Calculated properties

crystal  space group  case  functional  remark  result  lab value
TiHfO₄  -  (100)-oriented film, about 12 Å thick (on the ordered crystal's own axes), with Se for the outermost O  HSEsol  -  ionisation energy 6.54 eV  -
Ga₂InAlP₃As  Pm, monoclinic  -  PET-OMat-S (machine-learned potential)  -  volume per atom 22.9 Å^3/atom  -
bcc Au (111) surface  -  9.4 Å film  EAM (force field)  -  γ_surf 0.99 J m⁻²  Au (Fm-3m): mean surface energy = 1.41 J/m² (near melting point)
GaIn₃S₄  -  two-dimensional structure  LDA  doubtful  electron affinity (EA) 4.74 eV  -